Calculated properties

When BaTiV2O8 [P-3m1, #164] is calculated with HSE06, the crystallographic density Dx is 3.691 g/cm^3, the mean nearest-neighbour (NN) spacing is 1.802 Å, the cell parameter a is 5.497 Å, the lattice parameter c is 7.137 Å and the ⟨d⟩ from the Ti site to its 6 NNs is 1.935 Å. When Hg2CdSTe2 [Cm, #8] is calculated with GGA-PBEsol, the calculated band gap Eg is 0.00 eV. We ran HSE06 on LaSc3S4 [Pm-3m, #221] (-0.75% (001) biaxial strain) and found that its lowest zone-center optical phonon frequency (negative if imaginary) is 93.74 1/cm. We ran GGA-PBEsol on RbY2TlS4 [P-6m2, #187] and found that its hole eff. mass (directional harmonic avg.) is 0.855 m_0, its Hill-averaged shear modulus GH is 27.70 GPa, its polycrystalline Young's modulus (Hill) is 69.85 GPa, its single-crystal elastic constant C11 is 86.46 GPa and its single-crystal elastic constant C12 is 30.15 GPa. We ran r²SCAN on MnCoPtAl [F-43m, #216] and found that its lowest zone-center optical phonon frequency (negative if imaginary) is 184.0 1/cm. We ran GGA-PBEsol on Mg2ZnCdSe4 [Cm, #8] (+3% (010) biaxial strain) and found that its calculated band gap Eg is 1.19 eV. When cadmium tin nitride (CdSnN2) [I-42d, #122] is calculated with HSE06, the calculated band gap Eg is 0.65 eV. When Ca4LaB3O10 [Cm, #8] (at 10 gigapascals) is calculated with GW (G₀W₀@HSE06), the calculated smallest direct gap is 7.391 eV.